| compound | symmetry | functional | hull distance [meV atom⁻¹] | theoretical density [g/cm3] |
|---|---|---|---|---|
| Ca2NiAsO6 | P21/m | r²SCAN+U | 134 | 4.88 |